optB88-vdW run on MoZrSeTe3 (P3m1) finished: density of states within about 0.4 eV of the Fermi level = 0.412 states/eV per atom
r2SCAN-L run on TiTaIr2 (P4/mmm) finished: density of states within about 0.4 eV of the Fermi level = 0.586 states/eV per atom
HSE run on MgAg2AsS4 (I-4) finished: density of states within about 0.4 eV of the Fermi level = 0.292 states/eV per atom
r²SCAN run on Co5Se8 (I-4m2), neutral Se self-interstitial, 26-atom cell finished: density of states within about 0.4 eV of the Fermi level = 0.496 states/eV per atom
r²SCAN run on AlPt2 (Pnma), substitutional Cd on the Al site, 1 in 8 finished: density of states within about 0.4 eV of the Fermi level = 0.362 states/eV per atom
BEEF-vdW run on Au7In6Sb2 (P-3m1) finished: density of states within about 0.4 eV of the Fermi level = 0.385 states/eV per atom
MS-PBEl run on Sc10As3Se3 (P-62m) finished: density of states within about 0.4 eV of the Fermi level = 0.666 states/eV per atom
r²SCAN run on AlGa2Rh4Y (R-3m), neutral antisite Rh on the Ga sublattice, 32-atom cell finished: density of states within about 0.4 eV of the Fermi level = 0.353 states/eV per atom
N12 run on AgPt3 (P-6m2), neutral N in an interstitial position, 36-atom cell finished: density of states within about 0.4 eV of the Fermi level = 1.033 states/eV per atom
rev-vdW-DF2 run on Pt8Ti (I4/mmm), substitutional Li on the Pt site (next to 11 Pt and 1 Ti), 6.25% Li finished: density of states within about 0.4 eV of the Fermi level = 0.743 states/eV per atom
GGA-PBEsol run on delta-Ni2Al3 finished: density of states within about 0.4 eV of the Fermi level = 0.276 states/eV per atom
HSE run on Ti3HfC2N2 (P4mm) finished: density of states within about 0.4 eV of the Fermi level = 0.212 states/eV per atom
r2SCAN+rVV10 run on Ni4ZrSc2Si4 (Immm), substitutional Ga on the Si site (6-fold site), 1 in 16 finished: density of states within about 0.4 eV of the Fermi level = 0.499 states/eV per atom
HSE run on α-Ti (P63/mmc), Cu substituting for Ti, 1 in 36 finished: density of states within about 0.4 eV of the Fermi level = 0.662 states/eV per atom
DFT-LDA run on Sn4Ir (P4/nbm) finished: density of states within about 0.4 eV of the Fermi level = 0.376 states/eV per atom
vdW-DF2 run on Pd2Pt9Co (P4/mmm) (remark: not the ground state) finished: density of states within about 0.4 eV of the Fermi level = 1.423 states/eV per atom, spin polarisation near the Fermi level = -13.51 %, largest spin moment on one atom = 1.921 μB
r²SCAN run on Pt7Rh2La3 (C2/m) finished: density of states within about 0.4 eV of the Fermi level = 0.695 states/eV per atom
vdW-DF2 run on K3N (P63/mcm) finished: density of states within about 0.4 eV of the Fermi level = 0.866 states/eV per atom
vdW-DF3-opt1 run on AuAgTa3 (I4mm) finished: density of states within about 0.4 eV of the Fermi level = 0.594 states/eV per atom, energy of mixing from Ta3Ag2 and Ta3Au2 in the I4/mmm structure = -5.582 meV/atom
HSE06+D3(BJ) run on ZrTiSeTe3 (P1) finished: density of states within about 0.4 eV of the Fermi level = 0.204 states/eV per atom
GGA-PBEsol run on Ga2InZn3Rh8Ti2 (I4/mmm) finished: density of states within about 0.4 eV of the Fermi level = 0.254 states/eV per atom, energy of mixing from TiRh4Zn2Ga and TiRh4In2Ga in the P4/mmm structure = 5.277 meV/atom
GGA-PBEsol run on Bi2FeGd6 (P-62m), substitutional Sb on the Bi site, 1 in 6 (remark: doubtful) finished: density of states within about 0.4 eV of the Fermi level = 2.173 states/eV per atom, spin polarisation near the Fermi level = -49.49 %, net spin moment of the cell = 131.7 μB, largest spin moment on one atom = 7.311 μB
vdW-DF2 run on alpha-VSr2O4 (I4/mmm), substitutional Al on the vanadium site, 1 in 5 finished: density of states within about 0.4 eV of the Fermi level = 0.234 states/eV per atom, spin polarisation near the Fermi level = 68.77 %, net spin moment of the cell = 2.712 μB, largest spin moment on one atom = 0.623 μB
WC run on GaIn2Mg6 (P-62m), substitutional Cd on the In site, 1 in 6 (remark: doubtful) finished: density of states within about 0.4 eV of the Fermi level = 0.312 states/eV per atom